DFT results

| Crystal | System | Method | Remark | Result |
|---|---|---|---|---|
| gaseous SiF2Br | name: bromodifluorosilyl radical | ωB97M-V//ωB97X-D3(BJ) | - | Si 3s character of the excess-electron orbital in the relaxed anion 35 %; Si 3p character of the excess-electron orbital in the relaxed anion 26 %; Br 4p character of the excess-electron orbital in the relaxed anion 24 %; F 2p character of the excess-electron orbital in the relaxed anion 11 %; rms radius of the added electron's orbital at the anion equilibrium geometry 2.0 Å |
| gaseous SiF3(OMe) | name: trifluoro(methoxy)silane | ωB97M-V//ωB97X-D3(BJ) | the ion is at best metastable | Si 3s character of the excess-electron orbital in the relaxed anion 31 %; Si 3p character of the excess-electron orbital in the relaxed anion 27 %; F 2p character of the excess-electron orbital in the relaxed anion 12 %; O 2p character of the excess-electron orbital in the relaxed anion 11 %; portion of the geometry-optimised anion's extra-electron orbital falling outside the shells occupied in the free atoms 13 %; rms radius of the added electron's orbital at the anion equilibrium geometry 1.8 Å |
| gaseous SiF3(OEt) | name: ethoxytrifluorosilane | ωB97M-V//ωB97X-D3(BJ) | the ion is at best metastable | Si 3s character of the excess-electron orbital in the relaxed anion 31 %; Si 3p character of the excess-electron orbital in the relaxed anion 27 %; F 2p character of the excess-electron orbital in the relaxed anion 12 %; O 2p character of the excess-electron orbital in the relaxed anion 11 %; portion of the geometry-optimised anion's extra-electron orbital falling outside the shells occupied in the free atoms 13 %; rms radius of the added electron's orbital at the anion equilibrium geometry 1.8 Å |
| gaseous SiOF2 | name: difluorooxosilicon | ωB97M-V//ωB97X-D3(BJ) | - | Si 3s character of the excess-electron orbital in the relaxed anion 33 %; Si 3p character of the excess-electron orbital in the relaxed anion 24 %; O 2p character of the excess-electron orbital in the relaxed anion 20 %; F 2p character of the excess-electron orbital in the relaxed anion 10 %; portion of the geometry-optimised anion's extra-electron orbital falling outside the shells occupied in the free atoms 11 %; rms radius of the added electron's orbital at the anion equilibrium geometry 1.7 Å |
| gaseous SiOBr2 | name: dibromooxosilicon | ωB97M-V//ωB97X-D3(BJ) | - | Si 3s character of the excess-electron orbital in the relaxed anion 27 %; Br 4p character of the excess-electron orbital in the relaxed anion 27 %; Si 3p character of the excess-electron orbital in the relaxed anion 22 %; O 2p character of the excess-electron orbital in the relaxed anion 17 %; portion of the geometry-optimised anion's extra-electron orbital falling outside the shells occupied in the free atoms 6 %; rms radius of the added electron's orbital at the anion equilibrium geometry 2.1 Å |